First-principles data

crystal, symmetry, method, mean electron mass [m_e]
Ba2YAgO4, P4/mmm, PBEsol, 1.24